r2SCAN+rVV10 run on hydroxylated monoclinic HfO2(001) (bridging OH density 7.6 nm⁻²), band of the O-H stretch of weakly hydrogen-bonded OH bonded to two Hf (the lower in wavenumber of 2 such; one mode per cell) at the reacting site after the step O-H* + (O)2HfCl2* → (O)3HfCl* + HCl (earlier: HfCl4 binds at O-H and loses Cl as HCl, then the grafted group loses Cl as HCl to another O-H; one surface proton had also moved), 1.1 nm² per periodic cell (remark: not checked against measurements; the product may have lower forms) finished: per-cell infrared absorption intensity for light polarized normal to the surface = 8.2 km/mol
r2SCAN+rVV10 run on polar orthorhombic (Pca21) Hf0.75Zr0.25O2 with Ga on 12.5% of the cation sites and compensating vacancies on 3.12% of the O sites, stress-free, one quasi-random Hf21Zr7Ga4O62 cell (remark: not checked against measurements) finished: a = 5.243 angstrom, lattice constant b = 5.007 angstrom, cell length c = 5.051 angstrom